Simulation summary

When the orthorhombic CuBiS2 (100) surface (No. 43) (slab thickness = 7.6 Å) is calculated with r²SCAN+D4, the valence band maximum below the vacuum level is 4.30 eV. When the (100) surface of Cd4SSe2Te (I-42m) (9.2 Å film) is calculated with r²SCAN (remark: doubtful: the cell's symmetry or starting geometry may have kept it from a lower structure), the valence band maximum below the vacuum level is 4.79 eV. We ran LDA on the (11-20) surface of CaGeSeO6 (P312) (9.8 Å film) and found that its valence band maximum below the vacuum level is 7.32 eV. When Au substituting for Cu in a sheet of Cu2CrS4 (1 in 8) is calculated with r²SCAN-L, the valence band maximum below the vacuum level is 5.38 eV. We ran HSE12s on the trigonal MgCuAs (11-20) surface (No. 156) (slab thickness = 4.1 Å) and found that its valence band maximum below the vacuum level is 5.09 eV. We ran r²SCAN on the (100) surface of BaMgS2 (Pnma) (3.6 Å film) and found that its valence band maximum below the vacuum level is 4.86 eV. When a slab cut parallel to the (110) plane of CaSnO3 (calcium stannate) (about 12 Å thick, orientation given in the ordered crystal's axes, with strontium in place of the outermost calcium) is calculated with HSE (remark: doubtful: the cells may differ in a second way, such as a distortion that only some of them made, so their differences needn't come from the stated change), the valence band maximum below the vacuum level is 6.21 eV. We ran GGA-PBEsol on the trigonal Al2BPAs2 (11-20) surface (No. 156) (slab thickness = 3.7 Å) and found that its valence band maximum below the vacuum level is 4.99 eV. We ran rev-vdW-DF2 on the trigonal RbLiTeCl6 (11-20) surface (No. 149) (slab thickness = 9.9 Å) and found that its valence band maximum below the vacuum level is 6.52 eV. When the (001) surface of CsAuSe2S (C2/c) (7.0 Å film) is calculated with MS0, the valence band maximum below the vacuum level is 5.03 eV. We ran HISS on a S-for-Se substitution in a sheet of BiSeBr (bismuth selenobromide) (on 1 of 12 sublattice sites) (remark: doubtful) and found that its valence band maximum below the vacuum level is 7.03 eV. We ran PBEsol+U+D3(BJ)-ATM on the (100) surface of KSmPdO3 (C2/m) (6.3 Å film) and found that its valence band maximum below the vacuum level is 2.94 eV.